Calculated properties

tetragonal ZrSiO4 (#141) by r2SCAN, Reuss's bound at 300 K => Reuss bulk modulus at 300 K by r2SCAN 216.5 GPa; vs measured: bulk modulus = 227 GPa (zircon, single crystal, linear P-V fit, static compression XRD)